Simulation summary

## IrIn3 (P42/mnm), (100) surface, ending in 2 In over IrIn2
r²SCAN results
electron work function: 4.3 eV

## Ta2Au(100) surface (P42/mnm, tetragonal), terminated by Au over 2 Ta
r²SCAN results
surface energy σ: 2.5 J m⁻²

## orthorhombic Y2W3O12 (Pbcn)
r²SCAN results
formation energy per atom: -2.8 eV per atom
lab value: formation enthalpy = -4740 kJ/mol

## SrVN2(100) surface (P21/c, monoclinic), terminated by Sr over N, from the bulk band edges
HSE results
ionisation energy: 1.7 eV

## rhombohedral Sb2Se3 (R-3m), (0001) surface, ending in Se over Sb
r2SCAN+rVV10 results
surface energy σ: 0.2 J m⁻²

## rock-salt YN (Fm-3m), Mg on Y's site, in the growth that favours it most
r2SCAN with HSE06 band edges results
formation energy in the 0 charge state with the Fermi level at the valence band maximum: 2.13 eV
formation energy in the -1 charge state with the Fermi level at the valence band maximum: 2.13 eV

## beta-tungsten disilicide, Si vacancy diffusion, path: the easiest
r2SCAN on a learned potential's paths results
diffusion barrier: 0.47 eV

## o-diphosphorus pentoxide(010) surface, terminated by half a plane of O over O and P
r²SCAN results
surface energy σ: 0.9 J m⁻²

## silicon ditelluride (P21/c, monoclinic)
r2SCAN+rVV10 results
calculated minimum direct band gap with spin-orbit coupling: 1.25 eV

## SrPtGe (P213), neutral Ge vacancy, Ge-rich
r²SCAN results
defect formation enthalpy ΔH_f: 2.6 eV

## LaScGe(103) surface (I4/mmm, tetragonal), terminated by Sc over Ge
r²SCAN results
electron work function: 3.4 eV

## zinc-blende indium(III) phosphide (F-43m, cubic), Zn substituting for In paired with Zn substituting for In
HSE results
magnetic moment (q = -2): 0 μ_B

## CsCl-type TiRu(111) surface, terminated by Ti over Ru
r²SCAN results
electron work function: 3.4 eV

## A15 V3As(211) surface (Pm-3n, cubic), terminated by V over VAs
r²SCAN results
electron work function: 3.9 eV

## Li2O2 (P-62m), Li vacancy, site 3g at 0.64 0 0.5
r2SCAN with HSE06 band edges results
remark: further charges may be stable
no. of unpaired electrons for defect charge 0: 1
no. of unpaired electrons for defect charge -1: 0.00

## MgxZn1−xV2O6 (x = 0.143) (C2/m, monoclinic), disordered solid solution
r²SCAN results
formation energy per atom: -2.4 eV per atom

## SrBi2O6 (P-31m), Cr on Bi's site
r2SCAN with HSE06 band edges results
no. of unpaired electrons for defect charge +1: 0.00
no. of unpaired electrons for defect charge 0: 1
no. of unpaired electrons for defect charge -1: 2

## Cu2SiTe3(021) surface (Cc, monoclinic), terminated by half a plane of Te over Cu, Te and Si
r2SCAN+rVV10 results
electron work function: 4.5 eV

## K2AgF4 (P21/c), (010) surface, ending in F over K
r²SCAN results
shift of the outer F atoms toward the vacuum, relative to the slab midplane: -0.04 Å

## Hf5C4N (Immm, orthorhombic), dilute limit of Cu doping
r²SCAN results
remark: it replaces C
enthalpy of solution at saturation: 2.20 eV
relaxation volume ΔV_rel: 8.5 Å³ per solute atom

## Li8TaNb7O24 (R3, rhombohedral), W substituting for Ta
DD-RSH-CAM results
transition level ε(+1/0) measured from the VBM: 4.66 eV
transition level ε(+1/0) measured down from the CBM: 1.54 eV
transition level ε(0/-1) measured from the VBM: 4.85 eV
transition level ε(0/-1) measured down from the CBM: 1.35 eV

## Cu2Ga2TeS3 (C2), (11-1) surface, ending in Cu over 2 S, from the bulk band edges
HSE results
ionisation energy: 5.8 eV

## LaCuOS (P4/nmm), Zr on La's site
r2SCAN with HSE06 band edges results
transition level ε(+1/0) measured from the VBM: 1.60 eV
transition level ε(+1/0) measured down from the CBM: 1.29 eV
transition level ε(0/-1) measured from the VBM: 1.99 eV
transition level ε(0/-1) measured down from the CBM: 0.90 eV

## Cs2Ac2ZrSe6 (C2/m, monoclinic), N substituting for Se, 4i site at (0.23, 0, 0.31)
r2SCAN+rVV10 with HSE06 band edges results
transition level ε(+2/+1) measured from the VBM: 0.30 eV
transition level ε(+2/+1) measured down from the CBM: 2.38 eV
transition level ε(0/-1) measured from the VBM: 0.73 eV
transition level ε(0/-1) measured down from the CBM: 1.95 eV